[PBE+U] Ni1 O8 P2 V1 (P21/m): largest spin moment on one atom = 1.820 μB
[r2SCAN] SnGe2SiO8 (C2) (remark: doubtful: it includes the strain energy of another functional's geometry): formation energy = -1.95 eV/atom
[PBEsol] C1 N3 V1 W3 (P3m1): lattice constant a = 2.842 Å, lattice constant c = 11.19 Å, density = 13.93 g/cm³, mean distance to the nearest neighbour = 2.146 Å
[PBEsol] RbKMg2F6 (P4/mmm): volume = 13.0 Å³/atom